Computed values

crystal, symmetry, system, method, remark, Voronoi spin population of the atom [electrons]
diamond cubic Si, Fd-3m, "interstitial Ta, charge +1, spin 1, about C3v symmetry, nucleus: Si with 4 Si at 2.33 to 2.36 Å, 4.82 Å from the atom with the most spin, mean of 3 alike", r2SCAN on HSE06 geometries, the ground state is unsure; sensitive to the k-mesh, 0.025